First-principles data

| Crystal | Case | Functional | Remark | Result |
|---|---|---|---|---|
| clean Mo(110) | Si(NCO)4 adsorbed on a full inhibitor layer of butanethiol (bound by BuSH → C4H9S* + ½ H2; 5.9 per nm²), less one molecule per cell,, lateral cell area: 1.54 nm² | r2SCAN+rVV10 | - | shortest distance from the molecule's C to an inhibitor's H 2.72 angstrom; vertical distance of the precursor's Si above the undisturbed layer's highest heavy atom 2.7 angstrom; net charge of the adsorbed molecule by Bader charge analysis -0.02 e |
| clean (100) surface of TiN | tricarbonyl(trimethylenemethane)ruthenium adsorbed on a full inhibitor layer of diethyl disulfide (bound by Et2S2 → 2 C2H5S*; 2.8 per nm²), lateral cell area: 1.78 nm² | r2SCAN+rVV10 | its electronic state is in doubt | shortest distance from the molecule's C to an inhibitor's H 2.74 angstrom; vertical distance of the precursor's Ru above the undisturbed layer's highest heavy atom 3.0 angstrom; net charge of the adsorbed molecule by Bader charge analysis 0.00 e |
| clean Ru(0001) | bis(cyclopentadienyl)cobalt adsorbed on a full inhibitor layer of acetic acid (bound by AcOH → C2H3O2* + ½ H2; 7.6 per nm²), lateral cell area: 1.57 nm² | r2SCAN+rVV10 | - | shortest distance from the molecule's C to an inhibitor's H 2.82 angstrom; vertical distance of the precursor's Co above the undisturbed layer's highest heavy atom 4.7 angstrom; net charge of the adsorbed molecule by Bader charge analysis 0.04 e |
| non-crystalline SiO2 with 4.1 surface OH groups per square nanometer | Mo(CO)6 adsorbed on a full inhibitor layer of octylphosphonic acid (bound by OctPO3H2 + OH* → PC8H18O3* + H2O; 4.1 per nm²), lateral cell area: 1.45 nm² | r2SCAN+rVV10 | one patch of a glass that a learned potential made; the slab has a lower form | shortest distance from the molecule's C to an inhibitor's H 2.58 angstrom; vertical distance of the precursor's Mo above the undisturbed layer's highest heavy atom 0.5 angstrom; net charge of the adsorbed molecule by Bader charge analysis -0.03 e |